DFT results

According to DFT (r2SCAN), tetragonal TiO2 (space group P42/mnm, no. 136) (rutile-type structure, in tension along [110], other stresses relaxed) (remark: past the first instability in r2SCAN) has a distance between the Ti-O neighbours that the load stretches most (at 13.8% tensile strain) of 2.360 Å, a distance between the Ti-O neighbours that the load stretches most (at 15% tensile strain) of 2.404 Å, a distance between the Ti-O neighbours that the load stretches most (at 17.5% tensile strain) of 2.488 Å and a distance between the Ti-O neighbours that the load stretches most (at 20% tensile strain) of 2.575 Å.